Computed values

hcp Ru(10-10) with a flat, clean surface, cut with its top layer 0.78 Å above the next, 92 Å² surface cell by LAK + Boltzmann transport (remark: the same calculation in r2SCAN missed its lab check) => diffuseness 1 - p of electron scattering (share of drift momentum lost, 0 if specular) 0.458, added resistivity times thickness per surface of a thick film (averaged over current directions) 3.10 μΩ cm nm, added resistivity times thickness per surface of a thick film (current along [1-210]) 3.39 μΩ cm nm, added resistivity times thickness per surface of a thick film (current along [0001]) 2.79 μΩ cm nm, diffuseness 1 - p of electron scattering (share of drift momentum lost, 0 if specular) (before relaxation) 0.389, added resistivity times thickness per surface of a thick film (if it were fully diffuse) 6.76 μΩ cm nm